Crystal	Symmetry	Method	Result
ZnPt2Ce	P63/mmc	DFT (r2SCAN)	number of electrons in occupied 5d states per Ce atom 2.4; cerium 5d band centre (filled states only, Fermi level at zero) -2.90 eV; number of electrons in occupied 4f states per Ce atom 1.1; cerium 4f band centre (filled states only, Fermi level at zero) -0.64 eV; number of electrons in occupied 5d states per Pt atom 9.1; platinum 5d band centre (filled states only, Fermi level at zero) -3.22 eV
Ag5Ge2O6	P-31m	DFT (r2SCAN)	resistivity–mean free path product along the worst axis 131 ×10⁻¹⁶ Ω m²
CoAgFr2F6	Immm	r2SCAN+U	Bader volume averaged over Fr sites 33.8 Å3; Bader volume averaged over Ag sites 19.3 Å3; Bader volume averaged over Co sites 7.3 Å3; Bader volume averaged over F sites 13.7 Å3
Mn3Zn3O8	C2/m	r2SCAN+U	hydrostatic pressure coefficient of the energy gap -0.7 meV/GPa; calculated change in band gap per unit volumetric strain 0.13 eV; calculated direct-gap volume deformation potential a_V 0.73 eV; fractional change in magnetic moment per fractional change in volume 0.29; bulk modulus under hydrostatic loading 177 GPa
Ga3Ni12Ti	P4/mmm	DFT (r2SCAN)	local magnetic moment on Ti -0.11 μB
K2IrNH3Cl5	Pnma	DFT (r2SCAN)	m_h* along b 2.2 m0; hole eff. mass (a direction) 5.1 m0; hole effective mass along the c axis 5.5 m0
YSrBO4	P21/m	r2SCAN shifted to the HSE06 gap	refractive index n_b at 589 nm 1.82; n(589 nm) at 47° from the a axis 1.84; refractive index n for 589 nm light polarised at 29° to the c axis 1.86
PdCo3Sc4	P4/mmm	DFT (r2SCAN)	shear modulus μ 61.5 GPa; Young's modulus E 154 GPa; lateral contraction ratio ν 0.25; density 5.92 g/cc; bulk modulus under hydrostatic loading 104 GPa; universal anisotropy index A^U 0.01